[r2SCAN+rVV10] SiMe3(NEt2) adsorbed on bare α-MoO3(010), coverage 0.77 per nm², intact (remark: not checked against measurements; the gap nearly closes, so it's sensitive to the cell and method; at best metastable, as a reacted form is lower in r2SCAN+rVV10): binding energy to the surface (negative if bound) = -0.94 eV